| formula | space group | method | result | experimental value |
|---|---|---|---|---|
| Gd2 Ge2 O7 | P1 | r²SCAN | C45 -8.6 GPa; C46 -5.9 GPa; C56 -5.5 GPa | - |
| Bi2 O6 Sn1 Tl2 | P-3 | r2SCAN + spin-orbit coupling | valence-band spin-splitting energy 0.00 meV; linear-in-k valence-band spin-splitting parameter 0.00 eV Å; SOC-induced conduction-band spin splitting 0.00 meV; conduction band spin splitting parameter αc 0.00 eV Å | - |
| Ti5NbRh6 | Immm | r²SCAN | bare plasma frequency ωpl 3.40 eV; square root of the mean-square Fermi velocity 3.71 ×10⁵ m/s; product of resistivity and mean free path 18.6 ×10⁻¹⁶ Ω m²; plasma frequency along the direction where it is lowest 3.15 eV; max. plasma freq. 3.59 eV; ρλ along the most favorable axis 15.4 ×10⁻¹⁶ Ω m² | - |
| cubic TiS2 | Fd-3m | HSE06 | calculated Eg^dir 0.25 eV; calculated Eg^SOC 0.21 eV; calculated smallest same-k valence-to-conduction gap with SOC 0.21 eV | TiS2 (1T, P-3m1): band gap 0.17 eV |